Calculated properties

compound	system	method	remark	transition level above valence band of Si0.75Ge0.25 (0/-1) [eV]
a Si vacancy near the interface of nitrided SiO2 on Si0.75Ge0.25(110) strained to Si	2.7 Å into the Si0.75Ge0.25 from interface 1, at a site bonded to 2 Ge + 2 Si	r2SCAN meta-GGA	one site in one model; a nearby site is lower; a lower state of another sort isn't counted; the defect moves or rebonds away from this site; includes a wider rearrangement of the stack; its rebonding leaves an atom further out short of a bond; the same calculation in HSE06 missed its lab check	0.38